Computed values

r2SCAN on HSE06 geometries gives Ca on Al's site next to a vacancy of N in wurtzite AlN (P63mc) (charge +1, spin 1/2, about Cs symmetry, nucleus: N with 4 Al at 1.82 to 1.90 Å, 1.82 Å from the atom with the most spin, mean of 2 alike) (remark: in a test radical the isotropic part was over 25% off the all-electron value) a ¹⁴N Fermi contact hyperfine constant of 7.43 MHz and a ¹⁴N dipolar HFCC A_dip (A∥ = A_iso + 2A_dip) of 1.81 MHz.
DD-PBE0 on HSE06 geometries predicts that a Zn-on-Ga substitution next to a Li-on-Ga substitution in GaN (charge -1, spin 1, about Cs symmetry, nucleus: N with 3 Ga at 1.91 to 1.92 Å and 1 Zn at 2.03 Å, 5.32 Å from the atom with the most spin) has a ¹⁴N Fermi contact hyperfine constant of 4.67 MHz, a ¹⁴N dipolar HFCC A_dip (A∥ = A_iso + 2A_dip) of 2.25 MHz, a quadrupolar coupling constant C_Q for nitrogen-14 of -0.37 MHz and a net spin within the atom's Voronoi cell of 0.084 electrons.
HSE06 predicts that a H interstitial next to a C-on-B substitution in h-BN (at the measured lattice, charge +1, spin 1/2, about C3v symmetry, nucleus: N with 3 B at 1.47 Å, 1.79 Å from the atom with the most spin) (remark: this charge is never the stable one) has a ¹⁴N Fermi contact hyperfine constant of 13.0 MHz, a ¹⁴N dipolar HFCC A_dip (A∥ = A_iso + 2A_dip) of 5.96 MHz, a quadrupolar coupling constant C_Q for nitrogen-14 of 0.81 MHz, a nuclear quadrupole coupling asymmetry η of 0.00, a net spin within the atom's Voronoi cell of 0.107 electrons and an integrated s spin density inside the atomic PAW sphere of 0.006 electrons.